Computed values

Calculations on an F atom (bonded to N; one of 3 alike) of intact adsorbed NF3 on bare TiO2 anatase (101) surface (coverage 0.86 × 10¹⁴ cm⁻²) with r2SCAN ΔSCF on r2SCAN+rVV10 geometries (remark: its lab check passed, but had no case like this; at best metastable, as a reacted form is lower; less sure, as electrons probably drifted into a level that the hole pulls down) yield a core-level F 1s binding energy (from the vacuum level of the adsorbate-free surface, calibrated to one measured line) of 693.95 eV. Calculations on an F atom (bonded to Ta of the surface; one of 2 alike) of reacted CF2 (split into C (on N and Ta) and 2 × F (on Ta)) on clean, distorted cubic TaN(100) surface (coverage 0.65 × 10¹⁴ cm⁻²) with r2SCAN ΔSCF on r2SCAN+rVV10 geometries (remark: its lab check passed, but had no case like this; the thin slab distorts; the surface is metastable, as it has a lower form; the slab is probably too thin, so it may be 0.4 eV off; other products may be lower) yield a core-level F 1s binding energy (from the Fermi level, calibrated to one measured line) of 684.27 eV. Calculations on a surface F atom (bonded to Hf; 1.8 Å below the adsorbate-free surface's top heavy atom) beside intact adsorbed EtSH on amorphous HfO2 with 6.7 F per nm² (coverage 0.84 per nm²) with HSE06 ΔSCF on r2SCAN+rVV10 geometries (remark: its lab check passed, but had no case like this; one small patch, and a learned potential made the glass; the surface is metastable, as it has a lower form) yield a core-level F 1s binding energy (from the vacuum level of the adsorbate-free surface, calibrated to one measured line) of 690.23 eV. With HSE06 ΔSCF on r2SCAN+rVV10 geometries, we obtain for an F atom (bonded to Al of the surface; accepting an H bond from N) of reacted WF6 (split into F5H2NW (with NH2 from the slab, on N) and F (on Al)) on NH2/H-terminated AlN(10-10) (one NH2 on each top-layer Al, one H on each top-layer N) (coverage 1.08 × 10¹⁴ cm⁻²) (remark: its lab check passed, but had no case like this; other products may be lower) a core-level F 1s binding energy (from the vacuum level of the adsorbate-free surface, calibrated to one measured line) of 688.95 eV. With HSE06 ΔSCF on r2SCAN+rVV10 geometries, we obtain for a surface F atom (bonded to 2 Al; 0.1 Å below the adsorbate-free surface's top heavy atom) beside reacted HfCl4 (split into Cl3Hf (on F) and Cl (on Al)) on fluorinated α-Al2O3(1-102) bearing 8.2 terminal F and 8.2 bridging F per nm² (coverage 0.82 × 10¹⁴ cm⁻²) (remark: its lab check passed, but had no case like this; the surface is metastable, as it has a lower form; other products may be lower) a core-level F 1s binding energy (from the vacuum level of the adsorbate-free surface, calibrated to one measured line) of 696.63 eV. Calculations on an added F atom (bonded to 1 Ga at 2.12 Å, 1 Zn at 2.14 Å and 1 In at 2.20 Å; 3.5 Å into the amorphous InGaZnO4 from the interface) at an O vacancy with added F (charge +1; 3.5 Å into the amorphous InGaZnO4 from the interface) in a stack of model 2 of an amorphous SiO2 film on amorphous InGaZnO4 with HSE06 ΔSCF (remark: atoms' shifts narrowly missed their lab check; one small model of the interface) yield a core-level F 1s binding energy (from the valence band maximum of amorphous InGaZnO4, calibrated to one measured line) of 683.51 eV. With r2SCAN ΔSCF on r2SCAN+rVV10 geometries, we obtain for an F atom (bonded to Ga of the surface) of reacted hexafluorobutadiene (split into F (on Ga) and C4F5 (on Ga and O)) on clean (010) surface of β-Ga2O3 (coverage 0.73 × 10¹⁴ cm⁻²) (remark: its lab check passed, but had no case like this; the surface is metastable, as it has a lower form; other products may be lower) a core-level F 1s binding energy (from the vacuum level of the adsorbate-free surface, calibrated to one measured line) of 689.88 eV. With PBEsol ΔSCF on HSE06 geometries, we obtain for an added F atom (bonded to 1 H at 0.94 Å; 1.7 Å into the amorphous SiO2 from the interface at the Si face (0001) of 4H-SiC) at a regular C-C bond with added F (charge +1; 0.2 Å into the 4H-SiC from the interface at the Si face (0001) of 4H-SiC) in a stack of SiO2 on the polar planes of SiC (4H polytype, model 4) (remark: atoms' shifts narrowly missed their lab check; one small model of the interface; the passivant doesn't stay bonded at the defect; a bond of the stack has broken; the named bond stays whole, and another breaks) a core-level F 1s binding energy (from the valence band maximum of 4H-SiC, calibrated to one measured line) of 685.28 eV.